| Formula | Symmetry | System | Theory | Remark | Result |
|---|---|---|---|---|---|
| rhombohedral Sn9Si | R3m, #160 | (0001) biaxial strain, ε = +1% | MGGAC | - | near-Fermi-level density of states (DOS, window half-width ≈ 0.2 eV) 0.034 states/eV per atom |
| orthorhombic NbVAg8 | Cmmm, #65 | - | DFT (PBEsol) | - | near-Fermi-level density of states (DOS, window half-width ≈ 0.2 eV) 0.588 states/eV per atom; G_VRH 37.07 GPa; VRH Young's modulus 102.0 GPa; νH 0.376; polycrystalline longitudinal sound velocity 4.259 km s⁻¹; shear sound speed (polycrystalline) 1.901 km s⁻¹ |
| tetragonal BeZnSnSiP4 | I-4, #82 | - | GLLB-SC | - | reciprocal of the direction-averaged inverse hole effective mass 0.271 mₑ |
| monoclinic AlGaTe3 | Cc, #9 | (100) biaxial strain, ε = -1% | PET-OMat-S (machine-learned potential) | - | lowest Γ-point phonon frequency excluding acoustic modes (imaginary reported as negative) 35.47 cm-1 |
| rhombohedral CsInBr2 | R-3m, #166 | - | PET-OMAD-S (machine-learned potential) | - | formation energy per atom -1.26 eV/atom |
| monoclinic tantalum diphosphide (TaP2) | C2/m, #12 | - | r2SCAN meta-GGA | without LO-TO splitting | highest optical phonon frequency at Γ 455 cm-1 |
| MoSeTe | P-3m1 | - | PBEsol+DMFT | - | largest screened d-shell local moment in the paramagnetic phase 0.266 Bohr magnetons; max. d-shell μ_inst 1.875 Bohr magnetons; mass enhancement factor 1.173 |
| NaScAg2Cl6 | R3 | - | DFT (PBEsol) | - | second-order elastic constant C13 27.53 GPa; second-order elastic constant C33 41.92 GPa; second-order elastic constant C44 9.01 GPa; νH 0.389; polycrystalline longitudinal sound velocity 3.562 km s⁻¹; shear sound speed (polycrystalline) 1.516 km s⁻¹ |